Simulation summary

formula  symmetry  case  measured  theory  remark  surface formation energy [J m⁻²]
intermetallic Sc2Zn2Sn(100) surface  #127  13.6 Å thick layer  -  PET-MAD-S 1.6 (machine-learned potential)  -  1.3
calcium zinc silicide CaZnSi  #194  (11-20) surface plane, 10.4 Å thick layer  -  LDA  -  1.5
NbW4  C2/m  (100) surface, 19.4 Å film  -  HSE03  doubtful: it includes the strain energy of another functional's geometry  3.8
Sc4SiTe3(100) surface  #139  8.5 Å thick layer  -  GGA-PBEsol  -  0.5
cesium rubidium copper antimonide Cs3Rb2CuSb2  #166  (10-10) surface plane, 9.0 Å thick layer  -  GGA-PBEsol  doubtful: the cells may differ in a second way, such as a distortion that only some of them made, so their differences needn't come from the stated change  0.3
palladium tin antimonide Pd6SnSb2  #189  (10-10) surface plane, 6.4 Å thick layer  -  MS-PBEl  doubtful: it includes the strain energy of another functional's geometry  1.1
MgGa2  I4/mmm  (110) surface, 10.7 Å film  -  GGA-PBEsol  -  0.7
RhLaSiN(100) surface  #129  5.9 Å thick layer  -  r²SCAN  -  1.7
intermetallic CoSn4(001) surface  #142  17.3 Å thick layer  -  HSE  doubtful: it includes the strain energy of another functional's geometry  0.6
cadmium oxide CdO  #194  (10-11) surface plane, 8.2 Å thick layer  CdO (Fm-3m): mean surface energy = 0.5 J/m² (rough surface enthalpy from heat of dissolution of powder, heat of solution calorimetry)  GGA-PBEsol  -  0.9
intermetallic RuCo6(10-11) surface  #148  4.1 Å thick layer  -  SevenNet-l3i5 (machine-learned potential)  -  2.5
titanium copper gallium nitride Ti4CuGaN2  #187  (11-20) surface plane, 4.4 Å thick layer  -  PET-OMat-S (machine-learned potential)  -  2.0
intermetallic ScAg2Zn(110) surface  #99  9.4 Å thick layer  -  LDA  doubtful: it includes the strain energy of another functional's geometry  1.4
RhAsTe(001) surface  #198  9.2 Å thick layer  -  vdW-DF-cx  doubtful: it includes the strain energy of another functional's geometry  1.2
half-Heusler NiTiSb(110) surface  -  8.3 Å thick layer  -  vdW-DF-C09  doubtful: it includes the strain energy of another functional's geometry  1.5
ZnSiO3  Pnc2  (010) surface, 10.8 Å film  -  SevenNet-l3i5+D3(BJ) (machine-learned potential)  -  1.1